AgNiRu2 (space group I4/mmm, No. 139) | PET-OMat-S (machine-learned potential) | mean atomic volume 14 Å³/atom
BGaPSb (space group P3m1, No. 156) | PET-OMAD-S (machine-learned potential) | K_0 87 GPa
Cu3Sn (space group Pm-3m, No. 221) | PBEsol | ΔH_f 0.0 eV/atom; vs experiment: Cu3Sn (phase not stated): formation enthalpy = -8 kcal/mol (298 K)
body-centered cubic Ta, +1% isotropic strain within the (001) plane | PBEsol | mass density 16.87 g cm⁻³ | mean NN distance 2.850 Å | minimum first-shell distance around Ta 2.850 Å | largest Ta–ligand distance in the first coordination shell 2.850 Å | strain perpendicular to the (001) plane -1.188 %; vs experiment: unstrained Ta (Im-3m): density = 16600 kg/m³ (at STP)
delafossite AgInO2, +1.2% isotropic strain within the (0001) plane | GLLB-SC (remark: doubtful) | hole effective mass m_h* harmonically averaged over directions 1.485 m_0
cubic F2Sr, at p = 20 GPa | SCAN (remark: doubtful) | hole effective mass m_h* harmonically averaged over directions 2.875 m_0
C2NbTa (space group P-3m1, No. 164) | PBE | in-plane ρλ product 13.50 10⁻¹⁶ Ω m² | c-axis resistivity–mean free path product 8.633 10⁻¹⁶ Ω m²
hcp Cd | PBE+D4 (remark: without LO-TO splitting) | highest optical phonon frequency at Γ 120 cm-1